Computed values

the O/Mo(110) system after a total O2 exposure of 30 L at T = 450 K was studied in kinetic Monte Carlo on the mean of r²SCAN and BEEF-vdW, where its θO equals 0.76 ML.